Computed values

r2SCAN+rVV10 shifted to the HSE06 gap predicts that Tl4OsO5 (I4, no. 79) has a refractive index perpendicular to the c axis at 589 nm of 1.90 and an index of refraction for c-polarized light (589 nm) of 2.54.
r2SCAN+rVV10 shifted to the HSE06 gap predicts that C6H18FeHgN4S5Sb2 (P-1, no. 2) has a n(589 nm) at 61° from the a axis of 2.11, a principal index of refraction at λ = 589 nm with vibration direction 26° from c of 2.15 and a n(589 nm) at 42° from the a axis of 2.31.
r2SCAN+rVV10 shifted to the HSE06 gap gives SmYS2Br2 (Pmm2, no. 25) a RI at 589 nm (along a) of 2.23, a refractive index along the b axis at 589 nm of 2.27 and an index of refraction for c-polarized light (589 nm) of 2.12.
Experiment gives WSi2 (C11b, I4/mmm) a refractive index of 1.159 (single crystal, at 193.7 nm, in the basal plane, reflectivity and ellipsometry) and a refractive index of 1.073 (single crystal, at 193.7 nm, along c, reflectivity and ellipsometry). r2SCAN shifted to the HSE06 gap predicts that hexagonal tungsten disilicide has a refractive index perpendicular to the c axis at 589 nm of 6.15 and an index of refraction for c-polarized light (589 nm) of 5.31.